With r2SCAN-D4//ωB97X-D3(BJ), we obtain for the gas-phase dissociative electron attachment e⁻ + Ti(NH2)3(NMe2) → Ti(NH2)2(NMe2) + NH2⁻ (remark: not checked against measurements) a 0 K thermochemical threshold energy of 3.15 eV.

Calculations on Pd diffusion along the Σ5 (310)[001] symmetric tilt grain boundary in fcc Au with r2SCAN meta-GGA (remark: this method missed its lab check) yield an energy difference between substitutional Pd and the most stable state of Pd there of 0.00 eV and an energy difference between the substitutional Pd–vacancy pair on Au sites and the most stable state of Pd there of 0.20 eV.

With LAK on r2SCAN geometries, we obtain for an O atom (bonded to 2 In and 2 Zn; 2.82 Å from the defect) at an O vacancy holding one H (charge +1; as H on metal; the missing O was bonded to 3 In; nearest metals In at 2.1 Å, In at 2.3 Å, In at 2.6 Å, In at 2.9 Å and In at 3.3 Å) in amorphous In-Ga-Zn oxide (In:Ga:Zn = 5:1:6) (remark: such values missed their lab check; a learned potential made the glass) a ¹⁷O quadrupole coupling constant (C_Q) of -1.61 MHz.

With B2GP-PLYP-D3(BJ)//ωB97X-D3(BJ), we obtain for the gas-phase dissociation MoCpCl(CO) → MoCl(CO) + Cp (remark: not checked against measurements) a bond dissociation energy (BDE) at 0 K of 4.11 eV.